First-principles data

Compound  Symmetry  Case  Functional  Result
Nb$_{4}$FeSi  No. 124  -  r2SCAN+rVV10  electronic density of states near the Fermi level (within about 0.4 eV) 0.949 states/eV per atom
PbTiTe3  R3m  sheet, 1 layer  rev-vdW-DF2  cleaving energy 0.36 J/m^2
Al$_{2}$B$_{3}$P$_{5}$  No. 8  (010) face, film 3.4 angstroms in thickness  LDA  electron affinity χ 4.36 eV
HfZrNbN$_{3}$  No. 44  (010) face, film 6.8 angstroms in thickness  GGA-PBEsol  workfunction 2.38 eV